formula	space group	system	theory	result
In4HgS3	P2/c	-	HSE06	density of states within about 0.4 eV of the Fermi energy 0.228 states/eV per atom
Mg5Ag6Al	Immm	-	r²SCAN	density of states within about 0.4 eV of the Fermi energy 0.253 states/eV per atom; Hill-averaged shear modulus GH 34.29 GPa; Young's modulus (Voigt–Reuss–Hill average) 89.39 GPa; ν_VRH 0.304; longitudinal sound velocity vl (polycrystalline) 4.411 km s⁻¹; transverse wave speed cT in a polycrystalline solid 2.342 km s⁻¹
AgGe2Te3	C2/c	-2% biaxial strain in the (010) plane	r²SCAN	density of states within about 0.4 eV of the Fermi energy 0.410 states/eV per atom; E_strained − E_unstrained 6.741 meV per atom; direction-averaged in-plane stress σip (positive for tension) -2.035 GPa
TaW3SSe7	No. 156	-1.5% [11-20] uniaxial strain	rev-vdW-DF2	density of states within about 0.4 eV of the Fermi energy 0.228 states/eV per atom; E_strained − E_unstrained 2.777 meV per atom; stress along the uniaxial loading direction (positive for tension) -2.729 GPa
Ge10Sn3SiC2	No. 8	+3.6% [010] uniaxial strain	PBEsol	density of states within about 0.4 eV of the Fermi energy 0.217 states/eV per atom; E_strained − E_unstrained 7.599 meV per atom; stress along the uniaxial loading direction (positive for tension) 3.124 GPa
VNiSb	No. 62	at the lattice parameters of VNiAs	HSE06	density of states within about 0.4 eV of the Fermi energy 0.422 states/eV per atom
Ge7Si4C3	No. 160	(0001) in-plane biaxial strain of +2.4%, no out-of-plane cell relaxation	r²SCAN	density of states within about 0.4 eV of the Fermi energy 0.064 states/eV per atom; E_strained − E_unstrained 13.86 meV per atom; direction-averaged in-plane stress σip (positive for tension) 5.211 GPa
W3VSe3Te5	No. 156	-	rev-vdW-DF2	density of states within about 0.4 eV of the Fermi energy 0.214 states/eV per atom; spin polarization near EF -17.04 %; largest local magnetic moment (spin contribution) 0.823 Bohr magnetons